Formula & Symmetry & Functional & Electronic DOS in a window of about ±0.2 eV centered on the Fermi energy [states/eV per atom] & Spin polarisation near the Fermi level [%] & Largest local magnetic moment (spin contribution) [Bohr magnetons] \\
\hline
intermetallic MnNiCo$_{2}$ & P4mm & optB88-vdW & 1.445 & -4.99 & 1.657 \\